First-principles data

1. P4O6 in P21/m, (100) surface plane: r²SCAN+rVV10 surface energy 0.12 J/m²
2. ScRh4Si2 in Pnma, (110) surface plane: DFT (r2SCAN) surface energy 2.09 J/m²
3. Sc4Te3 in Cmmm: DFT (r2SCAN) magnetic moment 0.00 μB per atom
4. Sr2Ta2O7 in Cmcm: hybrid DFT (HSE06) calculated band gap 4.43 eV; vs experiment: band gap = 4.6 eV (powder)
5. Zn2SiO5 in Imm2: hybrid DFT (HSE06) calculated band gap 4.40 eV
6. TaWMo in Fmm2, (001) surface plane: DFT (r2SCAN) surface energy 3.03 J/m²
7. CaV4O6 in Cmcm: DFT (r2SCAN) formation energy -2.65 eV per atom
8. Sr7Au5 in C2/m: DFT (r2SCAN) shear modulus 14 GPa, Young's modulus 36 GPa
9. Hf4NbN4 in I4/m: DFT (PBEsol) density 12.89 g/cm³, energy above competing phases 30 meV/atom, states at Fermi level 0.33 per eV per atom
10. inverse perovskite Pr3InN, (211) surface plane: DFT (r2SCAN) work function 2.67 eV
11. Cd2ZnS3 in Imm2, As on S's site: r²SCAN, against HSE06's band edges defect's acceptor level, above the valence-band top 1.08 eV, defect's deepest level, from the nearer band edge 1.08 eV
12. Ba15FeP48 in P1: r²SCAN+rVV10 density 3.78 g/cm³, energy above competing phases 64 meV/atom, cohesive energy 4.02 eV/atom